Computed values

Q: What does ωB97X-D3(BJ) give for gaseous LaCl2 (name: lanthanum dichloride)?
A: The La(center)–Cl(ligand) distance is 2.565 angstrom and the Cl–La–Cl valence angle is 116 degrees.